According to DFT (r2SCAN), Lu2MgSe4 [Fd-3m] has a shear modulus of 23 GPa and an elastic modulus of 61 GPa. At the DFT (r2SCAN) level, CeCo3B2 [P6/mmm] shows a shear modulus of 125 GPa and an elastic modulus of 311 GPa. According to DFT (r2SCAN), Y7Al24MoO48 [C2] has a shear modulus of 89 GPa and an elastic modulus of 227 GPa. At the DFT (r2SCAN) level, tetragonal HgNi2Th2 [P4/mbm] shows a shear modulus of 33 GPa and an elastic modulus of 91 GPa. According to r2SCAN+rVV10, orthorhombic RbGe3As3 [Pnma] has a shear modulus of 19 GPa and an elastic modulus of 45 GPa. According to r2SCAN+rVV10, tetragonal Sc2YSb [P4_2/n] has a shear modulus of 31 GPa and an elastic modulus of 81 GPa. At the r2SCAN+rVV10 level, rhombohedral InPrS2 [R-3m] shows a shear modulus of 24 GPa and an elastic modulus of 60 GPa. At the DFT (r2SCAN) level, triclinic Ba3Sb2O6 [P-1] shows a shear modulus of 20 GPa and an elastic modulus of 53 GPa.